Simulation summary

According to r²SCAN, an atomically thin sheet of Sb₂Te₃ (biaxial in-plane strain ε = -0.5%) has an ionization potential of 4.91 eV.
At the AM05 level, a sheet of Zr2P2ClBr (remark: doubtful) shows an ionization potential of 3.91 eV.
According to PBE, an atomically thin sheet of CdAs₂SnS₆ has an ionization potential of 5.69 eV.
According to rev-vdW-DF2, a sheet of SnS2 has an ionization potential of 7.08 eV.
At the PBEsol level, an atomically thin sheet of PbSnNF (biaxial in-plane strain ε = +1.2%) (remark: doubtful) shows an ionization potential of 4.97 eV.
According to PBE, a sheet of In3GaTe4 has an ionization potential of 5.41 eV.
According to PBE, a sheet of WS2 has an ionization potential of 5.71 eV.
At the PBEsol level, an atomically thin sheet of ordered MoSe₁.₇₅S₀.₂₅ (biaxial in-plane strain ε = -1%) (remark: doubtful) shows an ionization potential of 5.29 eV.